Calculated properties

We ran r2SCAN shifted to the HSE06 gap on InEu2SbO7 (space group Imma, no. 74) and found that its refractive index at long wavelengths is 2.00, its electronic permittivity is 4.01, its refractive index at 589 nm is 2.08, its birefringence at long wavelengths is 0.010, its birefringence at 589 nm is 0.018 and its onset of direct absorption at 1 per μm is 2.80 eV.